Computed values

In at the Σ13 (510)[001] symmetric tilt grain boundary in bcc Mo (Mo substitutional site, 2.2 Å off the boundary plane, 1 solute/0.76 nm²) was studied in r²SCAN (remark: this method missed its lab check), where its segregation energy relative to a substitutional site in bulk Mo (negative = favorable segregation) equals -0.63 eV.